Computed values

orthorhombic MgSnO2 in Aem2, neutral magnesium vacancy, 32-atom host supercell
functional: rVV10
calculated max. energy gap near EF: 1.216 eV
calculated HOMO-LUMO gap: 0.000 eV